crystal, system, method, remark, "ΔE_seg (bulk Ag substitutional reference, negative = exothermic segregation) [eV]"
Te at the Σ5 (210)[001] symmetric tilt grain boundary in fcc Ag, "substituting for Ag 0.7 Å from the boundary plane, one solute atom per 0.75 nm²", r2SCAN, this method missed its lab check; may depend strongly on the coverage, -0.62